Calculated properties

americium vanadium oxide (Am₆VO₁₂) [R3̄, #148] by DFT-r2SCAN => plasma frequency 0.69 eV, rms Fermi velocity 0.72 ×10⁵ m/s, resistivity times mean free path 81.3 ×10⁻¹⁶ Ω m², lowest plasma frequency 0.67 eV, highest plasma frequency 0.72 eV, resistivity times mean free path along best axis 79.1 ×10⁻¹⁶ Ω m²
K3TaTeSe3 [R3m] by DFT-HSE06 => calculated band gap 2.74 eV
intermetallic Sr₃Au₁₁ [Immm, #71] by DFT-r2SCAN => nearest neighbours (Au–Au) 2.71 Å, nearest neighbours (Sr–Au) 3.24 Å
yttrium palladium arsenide (Y₃Pd₇As₄) [C2/m, #12] by DFT-r2SCAN => resistivity times mean free path along worst axis 37.7 ×10⁻¹⁶ Ω m²
RbAuS₂O₈ [C2/m, #12] by DFT-r2SCAN => energy above hull 0.0 meV/atom, cohesive energy 4.06 eV/atom, density 4.52 g/cm³, formation energy with spin-orbit coupling -1.333 eV/atom
actinium palladium oxide (Ac₃PdO₆) [P1̄, #2] by r²SCAN shifted to the HSE06 gap => refractive index at 589 nm (at 32° from a) 1.92, refractive index at 589 nm (at 35° from b) 2.08, refractive index at 589 nm (at 38° from c) 3.06
VCoPd [C2/m] by DFT-r2SCAN => electrons per atom (filled shells, V 3d) 3.9, band centre from the Fermi level (filled shells, V 3d) -2.26 eV, electrons per atom (filled shells, Co 3d) 7.7, band centre from the Fermi level (filled shells, Co 3d) -2.75 eV, electrons per atom (filled shells, Pd 4d) 9.2, band centre from the Fermi level (filled shells, Pd 4d) -3.75 eV
MgZrTi2C [P4/mmm] by DFT-r2SCAN => net magnetic moment 0.00 μB/atom
C-type VP₃O₉ by r²SCAN+U => elastic constant (C46) 1.8 GPa
intermetallic BaPdSn [P2₁3, #198] by DFT-HSE06 => calculated band gap with spin-orbit coupling 0.00 eV
C₁₃H₉ClF₅N [Pc, #7] by r²SCAN+rVV10 => quadrupole coupling size (Cl) 7.70 MHz, highest NQR line (Cl) 4.08 MHz
ThH₂I₂ [R3̄m, #166] by r²SCAN+rVV10 => band centre from the valence band top (filled shells, I 5p) -1.56 eV
intermetallic Ba₃Ag₂ [I4/mmm, #139] by r²SCAN+rVV10 => resistivity times mean free path along worst axis 22.3 ×10⁻¹⁶ Ω m²
barium silver gallium nitride (Ba₂AgGaN) [P2₁/m, #11] by r²SCAN+rVV10 => elastic constant (C11) 43.9 GPa, elastic constant (C12) 34.1 GPa, elastic constant (C13) 17.8 GPa, elastic constant (C22) 60.1 GPa, elastic constant (C23) 28.5 GPa, elastic constant (C33) 38.8 GPa
MgPd4Pt4 [I4/mmm] by DFT-r2SCAN => volume 15.1 Å³/atom
HoO₂H₂Cl [P2₁/m, #11] by r²SCAN+rVV10 shifted to the HSE06 gap (remark: 4f levels left out) => onset of direct absorption at 1 per μm 7.04 eV, calculated onset above band gap 0.81 eV, onset of direct absorption at 10 per μm 7.36 eV, direct absorption at 589 nm 0.00 per μm, efficiency of an ideal solar cell 0.5 μm thick by direct absorption 0.0 %
thallium manganese aluminum fluoride (TlMnAlF₆) [P312, #149] by r²SCAN+U shifted to the HSE06 gap => refractive index at long wavelengths 1.51, electronic permittivity 2.27, refractive index at 589 nm 1.52, birefringence at long wavelengths 0.005, birefringence at 589 nm 0.006, Abbe number 50
Pb₂CuO₄H₄Cl₂ [P4mm, #99] by DFT-HSE06 => sizes of the largest moments within atomic spheres (Cu) 0.76 μB
intermetallic Mg₂TaPt₉ [P4/mmm, #123] by DFT-r2SCAN => shear modulus 99.9 GPa, Young's modulus 261 GPa, Poisson ratio 0.31, density 18 g/cm³, hydrostatic bulk modulus 226 GPa, universal anisotropy index 0.28
potassium palladium bromide (K₂PdBr₄) [P4/mmm, #123] by r²SCAN+rVV10 => electron density of states mass 1.2 m_e, effective density of conduction states at 300 K 3.1e+19 per cm³, distance to the next conduction band 4.42 eV, hole mass 3.8 m_e, hole density of states mass 7.3 m_e, effective density of valence states at 300 K 5e+20 per cm³
silver nickel platinum oxide (Ag₂Ni₂PtO₆) [C2/m, #12] by r²SCAN+U => electrons per atom (filled shells, O 2p) 5.0, band centre from the Fermi level (filled shells, O 2p) -3.91 eV
Ti₂VO₆H [P2₁/c, #14] by DFT-HSE06 => calculated band gap 2.46 eV
SBr₄ [Ama2, #40] by r²SCAN+rVV10 => mean Bader charge (S) 0.21 e, mean Bader charge (Br) -0.05 e
KBr₂Cl [Cm, #8] by r²SCAN+rVV10 => nearest neighbours (Br–Br) 2.49 Å, nearest neighbours (Br–Cl) 2.49 Å, nearest neighbours (K–Cl) 3.10 Å